Simulation summary

SCAN+rVV10 predicts that ScSnSbTe4 (space group R3m) has a calculated direct band gap of 0.461 eV. OFR2 gives tetragonal PdO (space group P42/mmc) (+1% uniaxial strain along [001]) a strain-induced change in total energy of 0.787 meV per atom and a uniaxial stress σ (positive in tension) of 1.799 GPa. r²SCAN predicts that BiAg3Te4 (space group I4/mmm) (on the lattice of In3BiTe4) has an average nearest-neighbor distance ⟨dNN⟩ of 3.153 Å and a ⟨d⟩ from the Ag site to its 6 NNs of 3.163 Å. TM predicts that AlMgBa (space group I4/mmm) (+2% uniaxial strain along [110]) has a DOS near EF (about ±0.2 eV) of 0.693 states/eV per atom, a strain-induced change in total energy of 1.930 meV per atom and a uniaxial stress σ (positive in tension) of 0.968 GPa. PBEsol predicts that CoCN2 (cobalt carbodiimide) (space group P63/mmc) has an enthalpy of formation of 0.22 eV per atom. PBEsol gives Cu4AuHf (space group F-43m) (at 8 GPa) an average volume per atom of 12.9 A^3/atom. r²SCAN+D3(BJ)-ATM predicts that MgBeZn2Se4 (space group P3m1) has a static dielectric constant of 8.4. r²SCAN+D3(BJ)+SOC gives Zr3TaC (space group Pm-3m) an average volume per atom of 18.6 A^3/atom. r²SCAN+D3(BJ) predicts that HfSnPtSe6 (space group Cm) (on the lattice of TiSnPtSe6) has an average nearest-neighbor distance ⟨dNN⟩ of 2.572 Å and a ⟨d⟩ from the Hf site to its 6 NNs of 2.660 Å. LAK gives HfZr2O (space group Cmmm) an enthalpy of formation of -1.47 eV per atom. LAK gives TiTaSi4 (space group Amm2) an enthalpy of formation of -0.30 eV per atom. r²SCAN predicts that SnMg6S8 (space group Fm-3m) has a static dielectric constant of 13.5.